We ran HSE06 on a tetragonal Nb$_2$RhCo$_2$(100) slab [P4/mbm, #127] (10.1 Å film) and found that its work function is 4.01 eV.